DFT results

* Cl adsorbed on clean Rh(100), coverage 0.9 nm⁻², surface area of 1.15 nm² per cell: r²SCAN+rVV10 (remark: its electronic state is in doubt) number of broken back bonds in the cell 0
* formerly bare ZrN(100) after exchanging 4.8 N per nm² for F at 3 F per N, surface area of 0.84 nm² per cell: r²SCAN+rVV10 (remark: a rebuilt layer, which a real surface needn't reach; its electronic state is in doubt) number of broken back bonds in the cell 3
* H adsorbed on clean Au(100), coverage 17.8 nm⁻², surface area of 1.34 nm² per cell: r²SCAN+rVV10 (remark: a rebuilt layer, which a real surface needn't reach) number of broken back bonds in the cell 26
* surface obtained by adsorbing 1.6 HCl per nm² on the bare (001) face of anatase TiO₂, surface area of 1.28 nm² per cell: r²SCAN+rVV10 (remark: a rebuilt layer, which a real surface needn't reach; the starting surface has a lower form) number of broken back bonds in the cell 2
* partially Cl-substituted Ge(111):H (one H per top Ge atom, 2.4 H nm⁻² exchanged for Cl), surface area of 1.25 nm² per cell: r²SCAN+rVV10 number of broken back bonds in the cell 0
* a rearranged form of amorphous Si3N4 with F and NH, after adsorbing 0.9 HF per nm², 1.16 nm² cell: r²SCAN+rVV10 (remark: a rebuilt layer, which a real surface needn't reach; one patch of a glass that a learned potential made) number of broken back bonds in the cell 8
* GaN (10-10) slab with every top Ga bonded to one OH and every top N to one H, plus 6.1 adsorbed HF per nm², surface area of 0.99 nm² per cell: r²SCAN+rVV10 (remark: a rebuilt layer, which a real surface needn't reach) number of broken back bonds in the cell 4
* initially bare rutile GeO2(110), after replacing 1.9 O per nm² by S, surface area of 1.07 nm² per cell: r²SCAN+rVV10 (remark: sensitive to the slab's thickness) number of broken back bonds in the cell 0